## e + TiOF → O + TiF+ + 2e (dissociative ionization, gas phase)
CCSD(T)//ωB97X-D3(BJ) results
remark: not checked against measurements; some of this molecule's thresholds have a large triples correction
0 K thermochemical threshold energy: 13.95 eV

## dissociative attachment process e + BeF2 → F⁻ + BeF in the gas phase
CCSD(T)//ωB97X-D3(BJ) results
remark: not checked against measurements
0 K thermochemical threshold energy: 3.92 eV

## the gas-phase dissociative ionization e⁻ + SiCl2(thf) → SiCl(thf)⁺ + Cl + 2 e⁻, thf: tetrahydrofuran
r²SCAN-D4//ωB97X-D3(BJ) results
remark: not checked against measurements
0 K thermochemical threshold energy: 10.11 eV

## gas-phase dissociative ionization e⁻ + GeCl3(NEt2) → GeCl2(NEt2)⁺ + Cl + 2 e⁻
B2GP-PLYP-D3(BJ)//ωB97X-D3(BJ) results
remark: not checked against measurements
0 K thermochemical threshold energy: 10.88 eV

## gas-phase dissociative electron attachment e⁻ + GeMe2Br → GeMe2⁻ + Br
ωB97M-V//ωB97X-D3(BJ) results
remark: not checked against measurements
0 K thermochemical threshold energy: 1.98 eV

## the gas-phase ion-pair formation e⁻ + SiClBr3 → SiBr3⁺ + Cl⁻ + e⁻
CCSD(T)//ωB97X-D3(BJ) results
remark: not checked against measurements
0 K thermochemical threshold energy: 8.55 eV

## gas-phase reaction e + CFClBrI → CClBrI + F⁺ + 2e
B2GP-PLYP-D3(BJ)//ωB97X-D3(BJ) results
remark: this method's mean absolute error is over its lab check's limit
0 K thermochemical threshold energy: 21.65 eV

## gas-phase dissociative ionization e⁻ + BMe2(NCO) → BMe(NCO)⁺ + CH3 + 2 e⁻
PBE0-D3(BJ)//ωB97X-D3(BJ) results
remark: not checked against measurements
0 K thermochemical threshold energy: 10.57 eV